Simulation summary

When WCl₄(AsH₃)⁻ formation by electron attachment to gas-phase WOCl₄(AsH₃) with loss of a neutral oxygen atom is calculated with r2SCAN-D4//ωB97X-D3(BJ) (remark: not checked against measurements), the thermochemical threshold energy at 0 K is 4.09 eV. When the gas-phase ion-pair formation e⁻ + SiH3(OH) → SiH2(OH)⁺ + H⁻ + e⁻ is calculated with CCSD(T)//ωB97X-D3(BJ) (remark: not checked against measurements), the thermochemical threshold energy at 0 K is 10.50 eV. We ran r2SCAN-D4//ωB97X-D3(BJ) on electron-impact cracking of SiHI gas to SiI⁺ + H + 2e⁻ (remark: not checked against measurements) and found that its thermochemical threshold energy at 0 K is 10.26 eV. We ran ωB97M-V//ωB97X-D3(BJ) on the gas-phase dissociative ionization e⁻ + CF3CH2OCF2CHF2 → CHF2CF2OCH2⁺ + CF3 + 2 e⁻ (parent molecule: 1,1,2,2-tetrafluoroethyl 2,2,2-trifluoroethyl ether) and found that its thermochemical threshold energy at 0 K is 11.89 eV.